Calculated properties

A Zn atom (bonded to 4 O; to 5 O without the defect; 2.44 Å from the defect) at an O vacancy holding two H (charge +2; as one H on metal and a hydroxyl; the missing O was bonded to 3 In and 1 Zn; nearest metals In at 2.0 Å, In at 2.3 Å, In at 2.4 Å, Zn at 2.4 Å and Zn at 3.0 Å) in InGaZnO₄ (amorphous) was studied in r²SCAN (remark: such values missed their lab check; a learned potential made the glass), where its nuclear quadrupole coupling constant C_Q of ⁶⁷Zn equals 21.9 MHz and its quadrupolar asymmetry equals 0.76.